{"formula": "C", "sg": "Fd-3m", "case": "Mg on C's site next to S on C's site, charge -2, atom: Mg with 9 C at 1.81 to 2.33 Å and 1 S at 2.18 Å, part of the defect", "xc": "HSE06 ΔSCF on r2SCAN geometries", "remark": "such values missed their lab check, which had only other elements; one k-point can split like atoms by about 0.3 eV; the frozen core may make Mg's shifts 10 to 20% too large", "core-level Mg 2p binding-energy shift (relative to Mg on C's site at charge -2) [eV]": 1.36}